Simulation summary

We ran ωB97X-D3(BJ) on the exchange reaction IrH$_3$F$_3$(g) + AlH$_3$(g) → IrH$_4$F$_2$(g) + AlH$_2$F(g) (remark: a species has a lower, rearranged form) and found that its Ir-H distance (new bond in the first product) is 1.64 Å, its Ir-H Mayer bond order (new bond in the first product) is 0.79 and its Hirshfeld charge on the Ir in the first product is 0.41 e.